DFT results

formula, symmetry, case, functional, remark, result
ZnIr2Sc3(101) slab, P4/mmm, t_film = 9.1 Å, r2SCAN+D3(BJ)-ATM, doubtful, density of states within about 0.2 eV of the Fermi energy 0.684 states/eV per atom
Sn6CuAu3Ni2(11-20) slab, P-31m, t_film = 10.7 Å, AM05, doubtful, density of states within about 0.2 eV of the Fermi energy 0.557 states/eV per atom
CuMoTi2(110) slab, Fm-3m, t_film = 6.5 Å, DFT-PBEsol, -, density of states within about 0.2 eV of the Fermi energy 1.068 states/eV per atom
NiCuSn2, P-3m1, "(11-20) surface, 8.0 Å film", DFT-PBEsol, -, density of states within about 0.2 eV of the Fermi energy 0.649 states/eV per atom
Zn3Rh2IrZr3(10-10) slab, P-62m, t_film = 6.3 Å, DFT-r2SCAN, -, density of states within about 0.2 eV of the Fermi energy 0.651 states/eV per atom
SnHgCa, P63mc, -, HSE12s, -, density of states within about 0.2 eV of the Fermi energy 0.105 states/eV per atom
CoFe2B2, P4/mbm, -, PBEsol+SOC, -, density of states within about 0.2 eV of the Fermi energy 0.925 states/eV per atom; maximum local spin moment 1.611 μB; maximum absolute local orbital moment 0.033 μB
La4Y4Sc, I4/mmm, -, PBEsol+SOC, -, density of states within about 0.2 eV of the Fermi energy 1.742 states/eV per atom